At the Boltzmann equation in the hybrid HSE06 level, Pd$_3$CuO$_4$ in Pmna (temperature: 300) (remark: without scattering by spins) shows a κ$_l$,avg (HSE06, T = 300 K) of 74.3 W/m·K, a LTC in the most thermally resistive direction at room temperature from the phonon Boltzmann equation at the HSE06 level of 67.32 W/m·K and a highest-to-lowest directional ratio of lattice thermal conductivity κ$_l$ at room temperature obtained by solving the BTE with HSE06 of 1.18.
According to Boltzmann equation in the hybrid HSE06, CsRbHfO3 in P21/m, monoclinic (temperature: 300) has a κ$_l$,avg (HSE06, T = 300 K) of 1.21 W/m·K, a LTC in the most thermally resistive direction at room temperature from the phonon Boltzmann equation at the HSE06 level of 0.67 W/m·K, a highest-to-lowest directional ratio of lattice thermal conductivity κ$_l$ at room temperature obtained by solving the BTE with HSE06 of 3.20, a mean frequency-normalised phonon linewidth at room temperature from HSE06 Boltzmann transport of 4.70 % and an off-diagonal share of the lattice thermal conductivity at room temperature in an HSE06 BTE calculation of 17.00 %.
According to Boltzmann equation in the hybrid HSE06, AlScTeO$_6$ in P312 (temperature: 300) has a κ$_l$,avg (HSE06, T = 300 K) of 14.1 W/m·K, a LTC in the most thermally resistive direction at room temperature from the phonon Boltzmann equation at the HSE06 level of 11.09 W/m·K, a highest-to-lowest directional ratio of lattice thermal conductivity κ$_l$ at room temperature obtained by solving the BTE with HSE06 of 1.41, a mean frequency-normalised phonon linewidth at room temperature from HSE06 Boltzmann transport of 0.85 % and an off-diagonal share of the lattice thermal conductivity at room temperature in an HSE06 BTE calculation of 1.38 %.
According to Boltzmann equation in the hybrid HSE06, RhSbO$_4$ in I4$_1$md (temperature: 300) has a κ$_l$,avg (HSE06, T = 300 K) of 42.9 W/m·K, a LTC in the most thermally resistive direction at room temperature from the phonon Boltzmann equation at the HSE06 level of 34.88 W/m·K, a highest-to-lowest directional ratio of lattice thermal conductivity κ$_l$ at room temperature obtained by solving the BTE with HSE06 of 1.69, a mean frequency-normalised phonon linewidth at room temperature from HSE06 Boltzmann transport of 0.48 % and an off-diagonal share of the lattice thermal conductivity at room temperature in an HSE06 BTE calculation of 1.70 %.